First-principles data

| Compound | Space group | Case | Theory | Remark | Result |
|---|---|---|---|---|---|
| MnCo6Pt | P4/mmm | -2% uniaxial strain along [110] | PET-OMat-S (machine-learned potential) | - | E_strained − E_unstrained 3.043 meV atom⁻¹; σ_uniaxial (tensile > 0) -2.990 GPa |
| Ti3MoSi3Ge | No. 25 | +2.4% biaxial strain in the (100) plane | DFT (PBEsol) | doubtful | E_strained − E_unstrained 8.909 meV atom⁻¹ |
| cuprite (Cu2O) | - | +4.5% shear strain between [001] and [110] | rigid-ion Morse (force field) | - | E_strained − E_unstrained 1.640 meV atom⁻¹; τ 0.914 GPa |
| PdPtSe4O10 | No. 2 | +1.6% uniaxial strain along [001] | rVV10 | - | E_strained − E_unstrained 0.334 meV atom⁻¹; σ_uniaxial (tensile > 0) 0.452 GPa |
| Bi2Te3 | - | sheet, -0.5% biaxial strain in its plane | DFT (PBE) | - | E_strained − E_unstrained 0.388 meV atom⁻¹; mean in-plane 2D stress (positive = tensile) -0.341 N/m |
| HfZr3C2N2 | No. 8 | -3% biaxial strain in the (001) plane | PET-OMAD-S (machine-learned potential) | - | E_strained − E_unstrained 36.22 meV atom⁻¹; avg. in-plane stress (+ = tension) -16.75 GPa |
| KCoNiIn9 | No. 187 | +2.4% biaxial strain in the (10-10) plane | DFT (PBEsol) | - | E_strained − E_unstrained 6.849 meV atom⁻¹; avg. in-plane stress (+ = tension) 2.120 GPa |
| gamma-TiH | P42/mmc | -1.5% biaxial strain in the (001) plane | PET-OMAD-S (machine-learned potential) | - | E_strained − E_unstrained 1.389 meV atom⁻¹; avg. in-plane stress (+ = tension) -1.624 GPa |
| Bi2S3 | No. 166 | +0.75% biaxial strain in the (0001) plane | r2SCAN+D4 | - | E_strained − E_unstrained 0.882 meV atom⁻¹; avg. in-plane stress (+ = tension) 0.764 GPa |
| L11 PtCu | - | +1% biaxial strain in the (0001) plane | DFT (PBE) | doubtful | E_strained − E_unstrained 3.152 meV atom⁻¹ |
| ordered GaP0.75Sb0.25 | No. 38 | +1% uniaxial strain along [100] | GFN1-xTB (tight binding) | - | E_strained − E_unstrained 0.665 meV atom⁻¹; σ_uniaxial (tensile > 0) 0.884 GPa |
| pyrochlore Y2Hf2O7 | Fd-3m | +2% uniaxial strain along [001] | DFT (PBE) | - | E_strained − E_unstrained 4.134 meV atom⁻¹; σ_uniaxial (tensile > 0) 5.171 GPa |